DFT results

## SrCuInSe3 [#11]
r2SCAN+rVV10 results
minimum copper–selenium bond distance d_min: 2.44 Å
minimum indium–selenium bond distance d_min: 2.69 Å
minimum strontium–selenium bond distance d_min: 3.15 Å

## AgPuS2 [#11]
DFT-r2SCAN results
minimum silver–sulfur bond distance d_min: 2.49 Å
minimum plutonium–sulfur bond distance d_min: 2.77 Å

## LiSmGe [#189]
DFT-r2SCAN results
minimum lithium–germanium bond distance d_min: 2.73 Å
minimum samarium–germanium bond distance d_min: 3.03 Å

## K4CuAgAs2 [C2/m]
r2SCAN+rVV10 results
minimum copper–arsenic bond distance d_min: 2.33 Å
minimum silver–arsenic bond distance d_min: 2.53 Å
minimum potassium–arsenic bond distance d_min: 3.37 Å

## Sc2HfRh3 [#123]
DFT-r2SCAN results
minimum hafnium–rhodium bond distance d_min: 2.77 Å
minimum scandium–rhodium bond distance d_min: 2.78 Å

## BaMoO3(SeO3) [#14]
DFT-r2SCAN results
minimum selenium–oxygen bond distance d_min: 1.70 Å
minimum molybdenum–oxygen bond distance d_min: 1.75 Å
minimum barium–oxygen bond distance d_min: 2.77 Å

## Ca5CdSe6 [#12]
r2SCAN+rVV10 results
minimum cadmium–selenium bond distance d_min: 2.89 Å
minimum calcium–selenium bond distance d_min: 2.93 Å

## HgInAlTe2Se2 [#1]
r2SCAN+rVV10 results
minimum aluminum–selenium bond distance d_min: 2.40 Å
minimum indium–selenium bond distance d_min: 2.62 Å
minimum aluminum–tellurium bond distance d_min: 2.63 Å
minimum mercury–selenium bond distance d_min: 2.70 Å

## Zr2CN [#15]
DFT-r2SCAN results
minimum zirconium–carbon bond distance d_min: 2.31 Å
minimum zirconium–nitrogen bond distance d_min: 2.32 Å

## UTa2O8 [C2/m]
DFT-r2SCAN results
minimum uranium–oxygen bond distance d_min: 1.84 Å
minimum tantalum–oxygen bond distance d_min: 1.89 Å

## PuH2CP2O6 [#12]
r2SCAN+U results
minimum hydrogen–carbon bond distance d_min: 1.10 Å
minimum phosphorus–oxygen bond distance d_min: 1.52 Å
minimum plutonium–oxygen bond distance d_min: 2.29 Å

## ordered In0.25Ga0.25Al0.5Br2 [#164]
r2SCAN+rVV10 results
minimum aluminum–bromine bond distance d_min: 2.27 Å
minimum gallium–bromine bond distance d_min: 3.07 Å
minimum indium–bromine bond distance d_min: 3.37 Å

## C7H7Cl5Ru [#2]
r2SCAN+rVV10 results
minimum carbon–hydrogen bond distance d_min: 1.08 Å
minimum carbon–chlorine bond distance d_min: 1.77 Å
minimum ruthenium–carbon bond distance d_min: 2.14 Å
minimum ruthenium–chlorine bond distance d_min: 2.39 Å

## DyCuIn [#189]
DFT-r2SCAN results
minimum copper–indium bond distance d_min: 2.71 Å
minimum dysprosium–copper bond distance d_min: 2.97 Å

## UO2(C2O4)·3H2O [#14]
r2SCAN+rVV10 results
minimum hydrogen–oxygen bond distance d_min: 0.97 Å
minimum carbon–oxygen bond distance d_min: 1.25 Å
minimum uranium–oxygen bond distance d_min: 1.77 Å

## LiCa2AlSi2 [#72]
DFT-r2SCAN results
minimum aluminum–silicon bond distance d_min: 2.57 Å
minimum lithium–silicon bond distance d_min: 2.68 Å
minimum calcium–silicon bond distance d_min: 3.08 Å

## FeBPO4(OH)2 [#154]
r2SCAN+U results
minimum hydrogen–oxygen bond distance d_min: 0.97 Å
minimum boron–oxygen bond distance d_min: 1.45 Å
minimum phosphorus–oxygen bond distance d_min: 1.52 Å
minimum iron–oxygen bond distance d_min: 2.09 Å

## Sr2Zn4Ge3Bi [#115]
DFT-r2SCAN results
minimum zinc–germanium bond distance d_min: 2.44 Å
minimum zinc–bismuth bond distance d_min: 2.76 Å
minimum strontium–zinc bond distance d_min: 3.38 Å

## AgIn3Sn [Fmmm]
DFT-r2SCAN results
minimum silver–indium bond distance d_min: 2.88 Å
Sn–Sn nearest-neighbor distance: 3.06 Å

## Ca2PdZn [#11]
DFT-r2SCAN results
minimum palladium–zinc bond distance d_min: 2.56 Å
minimum calcium–palladium bond distance d_min: 3.05 Å
minimum calcium–zinc bond distance d_min: 3.06 Å

## Y2Pd3Ge2 [#12]
DFT-r2SCAN results
minimum palladium–germanium bond distance d_min: 2.59 Å
minimum yttrium–germanium bond distance d_min: 2.94 Å

## Y2Cu3AlGe4 [#115]
DFT-r2SCAN results
minimum copper–germanium bond distance d_min: 2.33 Å
minimum aluminum–germanium bond distance d_min: 2.53 Å
minimum yttrium–copper bond distance d_min: 3.10 Å

## C15 SrPt2
DFT-r2SCAN results
Pt–Pt nearest-neighbor distance: 2.77 Å
minimum strontium–platinum bond distance d_min: 3.24 Å

## Na3PaPu3Te8 [#166]
r2SCAN+rVV10 results
minimum protactinium–tellurium bond distance d_min: 3.10 Å
minimum plutonium–tellurium bond distance d_min: 3.13 Å
minimum sodium–tellurium bond distance d_min: 3.22 Å

## Y3IrPd2Sn3 [#189]
DFT-r2SCAN results
minimum iridium–tin bond distance d_min: 2.77 Å
minimum palladium–tin bond distance d_min: 2.83 Å
minimum yttrium–iridium bond distance d_min: 3.01 Å

## Ni2Pd5Pt2 [#12]
DFT-r2SCAN results
minimum nickel–palladium bond distance d_min: 2.67 Å
minimum nickel–platinum bond distance d_min: 2.68 Å
Pd–Pd nearest-neighbor distance: 2.70 Å
minimum palladium–platinum bond distance d_min: 2.70 Å

## Li2PuF6 [#162]
DFT-r2SCAN results
minimum lithium–fluorine bond distance d_min: 2.00 Å
minimum plutonium–fluorine bond distance d_min: 2.17 Å

## AcVOSe2 [#12]
DFT-r2SCAN results
minimum vanadium–oxygen bond distance d_min: 1.97 Å
minimum actinium–oxygen bond distance d_min: 2.50 Å
minimum vanadium–selenium bond distance d_min: 2.59 Å

## La2O2(SO4) [C2/c]
DFT-r2SCAN results
minimum sulfur–oxygen bond distance d_min: 1.47 Å
minimum lanthanum–oxygen bond distance d_min: 2.38 Å

## NiPt3Cu4 [#71]
DFT-r2SCAN results
Cu–Cu nearest-neighbor distance: 2.55 Å
minimum platinum–copper bond distance d_min: 2.57 Å
minimum nickel–platinum bond distance d_min: 2.63 Å

## La2IrZn2 [#12]
DFT-r2SCAN results
Zn–Zn nearest-neighbor distance: 2.53 Å
minimum iridium–zinc bond distance d_min: 2.59 Å
minimum lanthanum–iridium bond distance d_min: 2.92 Å

## NaHg(SO4)F [#15]
DFT-r2SCAN results
minimum sulfur–oxygen bond distance d_min: 1.48 Å
minimum mercury–fluorine bond distance d_min: 2.19 Å
minimum sodium–fluorine bond distance d_min: 2.19 Å